Simulation summary

[DFT (r2SCAN)] CaPd5P2 [Immm]: formation energy = -0.72 eV per atom